tungsten (W) [Pm-3n, no. 223], point defect Lu(W) (12-fold site), sublattice concentration 1/32 by PET-OMat-S (machine-learned potential) → substitution energy 2.07 eV
CaCo2Ga3 [Cmcm, no. 63], point defect Ge(Ga) (9-fold site), sublattice concentration 1/12 by SevenNet-0 (machine-learned potential) → substitution energy -0.07 eV